r²SCAN gives BaZrGe2O7 [C2] a single-crystal elastic constant C44 of 77.7 GPa, a single-crystal elastic constant C55 of 72.3 GPa, a single-crystal elastic constant C66 of 41.8 GPa, a single-crystal elastic constant C15 of -1.3 GPa, a single-crystal elastic constant C25 of 37.2 GPa and a single-crystal elastic constant C35 of 18.5 GPa. r²SCAN gives Ba3Ge6O9N4 [P3] a single-crystal elastic constant C15 of -13.8 GPa. r²SCAN gives Cu3MgScSe4 [P-43m] a single-crystal elastic constant C11 of 92.9 GPa, a single-crystal elastic constant C12 of 48.5 GPa and a single-crystal elastic constant C44 of 24.5 GPa. r2SCAN+U and HSE06 gives Sc2AlCrO6 [R3] a single-crystal elastic constant C15 of -12.3 GPa.